Simulation summary

IrO6ScSr (P312) by r²SCAN -> formation energy -2.1 eV atom⁻¹
AsP3Sc4 (Cmmm) by r²SCAN -> DOS at the Fermi level 0.11 per eV per atom
Be2CuGaS4 (I-42m) by r²SCAN -> first-neighbor distance r(Be–S) 2.14 angstrom, first-neighbor distance r(Cu–S) 2.27 angstrom, first-neighbor distance r(Ga–S) 2.27 angstrom
Sc3AsTe2 (C2/c) by r²SCAN -> DOS at the Fermi level 0.59 per eV per atom
Cs3O8RbTe2 (P-3m1) by r²SCAN -> ab-plane effective electron mass 0.66 m_0, electron effective mass me* along the c direction 0.54 m_0
CdO10Pa4 (I4/m) by r²SCAN -> mean net atomic charge of Cd from Bader analysis 1.41 e, mean net atomic charge of Pa from Bader analysis 2.85 e, mean net atomic charge of O from Bader analysis -1.28 e
BaYAgO3 (P21/m) by r2SCAN shifted to the HSE06 gap -> refractive index at 589 nm for light polarized nearly perpendicular to the ab plane 2.05, refractive index for 589 nm light polarised parallel to the b-axis 2.12, real part of the refractive index at 589 nm with the electric field 4° off the a axis 2.15
B12CaMg (P4/mmm) by r²SCAN -> density of states effective mass for electrons 0.53 m_0, CB effective density of states at 300 K 9.8e+18 cm⁻³, energy separation to the next conduction band 1.47 eV, hole effective mass mh* 0.31 m_0, effective hole mass for density of states calculations 1.0 m_0, VB effective density of states at 300 K 2.7e+19 cm⁻³
C14H26N2O8 (C2) by r2SCAN+rVV10 -> mean net atomic charge of C from Bader analysis 0.53 e, mean net atomic charge of H from Bader analysis 0.19 e, mean net atomic charge of O from Bader analysis -1.26 e, mean net atomic charge of N from Bader analysis -1.18 e
CrF6K2Rb (P2_1/c) by r2SCAN+U -> magnetic moment 0.3 μB/atom
AlGa9Mg2 (P4/mmm) by r²SCAN -> real part ε1 of the complex permittivity for 633 nm light -54, imaginary part of the dielectric function at 633 nm 21
Li3Zn2 (R-3m) by r²SCAN -> interband contribution to ε2 at 0.5 eV 38, interband contribution to ε2 at 0.75 eV 44, interband contribution to ε2 at 1 eV 27, interband contribution to ε2 at 1.25 eV 14, interband contribution to ε2 at 1.5 eV 12, interband contribution to ε2 at 2 eV 6.1
Ca2Ga4Pd5 (Fmmm) by r²SCAN -> real part ε1 of the complex permittivity for 633 nm light -7.8, imaginary part of the dielectric function at 633 nm 12
InNSc4Sn (Cmcm) by r²SCAN -> first-neighbor distance r(Sc–N) 2.19 angstrom, first-neighbor distance r(Sc–Sn) 3.03 angstrom, first-neighbor distance r(Sc–In) 3.04 angstrom
Cu2Sc3Zn (P-3m1) by r²SCAN -> mean net atomic charge of Sc from Bader analysis 1.48 e, mean net atomic charge of Cu from Bader analysis -1.53 e, mean net atomic charge of Zn from Bader analysis -1.39 e
Ba3Mn2MoO9 (P-3m1) by r2SCAN+U -> first-neighbor distance r(Mo–O) 1.93 angstrom, first-neighbor distance r(Mn–O) 1.97 angstrom, first-neighbor distance r(Ba–O) 2.81 angstrom
Ni5Te (P-62m) by r²SCAN -> formation energy 0.1 eV atom⁻¹
CHf2In2 (R-3m) by r²SCAN -> σ_abs/V for a small spherical nanoparticle in water at λ = 400–700 nm 14 μm²/μm³, σ_abs/V for a small spherical nanoparticle in water at λ = 700–1350 nm 5.5 μm²/μm³
AgBPd2Pt (P4/mmm) by r²SCAN -> DOS at EF with SOC 0.10 per eV per atom
Hf3Fe (Immm) by r²SCAN -> formation energy 0.0 eV atom⁻¹
TlFe(SO4)2 (R-3) by r2SCAN+U -> magnetic moment 0.0 μB/atom
CuSiTh (P-6m2) by r²SCAN -> n(Si 3p) per atom summed over filled states 3.1, band center ε_3p − EF of occupied Si states -2.58 eV
Sr2CaSe3 (Immm) by r2SCAN+rVV10 -> CBM effective mass 0.40 m_0
GdIr3Ni2 (P6/mmm) by r²SCAN -> DOS at EF with SOC 0.78 per eV per atom
Ag3PO4 (I-42m) by r²SCAN -> hole eff. mass (ab plane) 1.3 m_0, hole effective mass along the c axis 4.5 m_0
As2HfTi3 (I4mm) by r²SCAN -> unscreened plasma energy of the conduction electrons 3.62 eV, lowest bare plasma energy over all polarisations 2.15 eV, lowest-energy plasmon 19.34 eV, LSPR quality factor −ε′/ε″ (λ = 633 nm) 0.10, absorptance averaged over the solar spectrum in the opaque limit 44 %, visible light transmittance of a 10 nm film 28 %
F5O7V4 (P1) by r2SCAN+U -> formation energy relative to the convex hull 7 meV atom⁻¹, calculated density 3.50 g/cc
V2CuAl (P21/m) by r²SCAN -> average atomic basin volume of vanadium from Bader analysis 12.4 Å^3, average atomic basin volume of copper from Bader analysis 17.0 Å^3, average atomic basin volume of aluminum from Bader analysis 10.8 Å^3
Sr2Mg3Zn6 (Cmmm) by r²SCAN -> DOS at the Fermi level 0.48 per eV per atom
Ge (P4_2/mnm) by r2SCAN shifted to the HSE06 gap -> calculated energy difference ΔE (absorption onset minus band gap) 0.16 eV, lowest photon energy with direct absorption coefficient α_dir ≥ 10 μm⁻¹ 2.04 eV, linear absorption coefficient (direct transitions, 589 nm) 21 per μm, ideal PCE at 0.5 μm absorber thickness (direct transitions only) 26.4 %
Ni2Pt5Zn (Pbam) by r²SCAN -> average atomic basin volume of nickel from Bader analysis 10.1 Å^3, average atomic basin volume of platinum from Bader analysis 16.4 Å^3, average atomic basin volume of zinc from Bader analysis 9.8 Å^3
AgCuHgSe4Si (I-4) by r²SCAN -> slope of Eg versus pressure 40.8 meV/GPa, calculated derivative of the band gap with respect to ln V -2.45 eV, calculated logarithmic volume derivative of the minimum direct bandgap -2.45 eV, bulk modulus B 60.0 GPa